Computed values

| compound | space group | functional | states at the Fermi level [per eV per atom] |
|---|---|---|---|
| MgPd3Au4 | C222 | r²SCAN | 0.34 |
| ordered Zr2Te2.5Se0.5 | C2/m | r2SCAN+rVV10 | 0.32 |
| LaCoCuAl5 | Imm2 | r²SCAN | 0.37 |
| Rb2U2ZrSe6 | C2/m | r2SCAN+rVV10 | 0.097 |
| Ta3Mo5 | P2/m | r²SCAN | 0.49 |
| TaRuRhIr | Pmmm | r²SCAN | 0.70 |
| MgCoZn | Imma | r²SCAN | 0.36 |
| RhPtZn6 | Pmm2 | r²SCAN | 0.30 |
| Ba2PdZn4Ga3 | P-4m2 | r²SCAN | 0.45 |
| Zr2NbSi2 | P4/mbm | r²SCAN | 0.36 |
| Mg2Ga | Pnma | r²SCAN | 0.32 |
| Y4PdPt2 | R-3m | r²SCAN | 0.74 |
| ZrIn3 | Pm-3m | r²SCAN | 0.49 |
| HfTiMoZn | P4mm | r²SCAN | 0.85 |
| Cu3Al | P63/mmc | r²SCAN | 0.30 |
| Ca8Cu2Ga | Cm | r²SCAN | 0.59 |
| SnMoO2 | P2/c | r2SCAN+U+rVV10 | 0.12 |
| Nb6RuAu | Pm-3 | r²SCAN | 0.62 |
| MgCuP | P-62m | r²SCAN | 0.006 |
| BaSr2Ca4 | P3m1 | r²SCAN | 0.64 |
| LaPdAuSn | P-3m1 | r²SCAN | 0.65 |
| BiNb4Se8 | Imm2 | r²SCAN | 0.38 |
| Rh3Si7 | Im-3m | r²SCAN | 0.019 |
| Ni2Rh3Cu | C2/c | r²SCAN | 1.15 |
| Sc4Rh | I4/m | r²SCAN | 0.79 |
| YPd2Ga3 | P6/mmm | r²SCAN | 0.32 |
| Pd5PbSi | P4/mmm | r²SCAN | 0.15 |
| LaYPd4Ge2 | P-6m2 | r²SCAN | 0.58 |
| Zr5Cd3 | P4/mmm | r²SCAN | 0.80 |
| Mg2PdIn2 | I4_1/amd | r²SCAN | 0.38 |
| La4GeSb | P2_1/m | r²SCAN | 0.69 |
| LaNi3PdB | P6/mmm | r²SCAN | 0.42 |